DFT results

TaMoN<sub>2</sub> (space group P-6m2) by r2SCAN → energy of formation -0.82 eV per atom